Simulation summary

* Ge2MoF8 in P-1, triclinic: r²SCAN+U+rVV10 elastic constant (C45) -3.0 GPa, elastic constant (C46) 5.8 GPa, elastic constant (C56) 0.0 GPa
* Sb3AsS6 in Cmc21, orthorhombic: r²SCAN+rVV10 mean electron mass 0.95 m_e